AlN(10-10), with one NH2 on each top Al and one H on each top N, after adsorbing 8.6 HF per nm², removal of one surface atom as NH3(g), 0.93 nm² cell | RPBE//r²SCAN+rVV10 (remark: not checked against measurements; a rebuilt layer, which a real surface needn't reach; an upper bound) | lowest removal energy found among the sites, with any ligands supplied by the surface 0.57 eV